Computed values

| compound | system | method | remark | average QTAIM charge of the Si atoms directly bonded to it before the impulse [e] |
|---|---|---|---|---|
| H-terminated Si(111) with an additional 3.5 H per nm² | recoil ejection of H from the surface, 1.15 nm² slab at 0 K, outermost H launched along the outward normal, 1 bond to substrate Si | r²SCAN | Bader's method divides the host's own bonds unreliably | 1.36 |